First-principles data

Pt (Fm-3m, no. 225), suspended (111)-oriented film, 1.13 nm in thickness,, slab of 5 atomic layers, ordered N adlayer (7.5 atoms/nm²) on the top surface by DFT-PBEsol (remark: the adsorbed layer is unstable against desorbing as molecules) -> vertical distance of nitrogen above the slab's uppermost atom 1.07 angstrom, shortest N(ads)–Pt interatomic distance 1.93 angstrom